DFT results

crystal & space group & system & method & remark & result & experimental value \\
\hline
Sn₂SSeTe₂ & P3m1 & Te-site I (site 2 of 2), site fraction 1/8 & PET-MAD-S 1.6 (machine-learned potential) & doubtful: it includes the strain energy of another functional's geometry & ΔE_sub -0.8 eV & - \\
zinc-blende ZnSe & F-43m & - & PBEsol & - & computed bandgap 1.2 eV & band gap 2.58 eV (298 K, direct) \\
Co₄Ir(001) surface & C2/m & t_film = 10.7 Å & PBE & - & density of states N(E) averaged over approximately E_F ± 0.2 eV 1.363 states/eV per atom; spin polarization near the Fermi level -45.87 %; maximum local spin moment 1.861 Bohr magnetons & - \\
CaGa3Si & I4mm & (100) surface, 6.8 Å film & PBE+D3 & - & density of states N(E) averaged over approximately E_F ± 0.2 eV 0.350 states/eV per atom & - \\